Calculated properties

r2SCAN+rVV10 gives Ba2PtUS6 [I4/m] a mean Ba Bader volume of 26.9 Å³, a mean Pt Bader volume of 19.0 Å³, a mean U Bader volume of 17.2 Å³ and a mean S Bader volume of 26.3 Å³. r2SCAN meta-GGA predicts that Ba₆GaSi₂ [Immm] has a ⟨q_Bader⟩(Ba) of 0.90 e, a ⟨q_Bader⟩(Ga) of -1.96 e and a ⟨q_Bader⟩(Si) of -1.62 e. HSE06 hybrid DFT gives Ra2YBiO6 [Fm-3m] a calculated bandgap of 3.58 eV. r2SCAN+SOC predicts that CdPSbSn [Cc] has a hole-band spin splitting of 32 meV, a valence-band spin-splitting constant of 2.1 eV Å, a conduction-band spin splitting of 32 meV and a coefficient α of the linear-in-k spin splitting in the conduction band of 2.3 eV Å.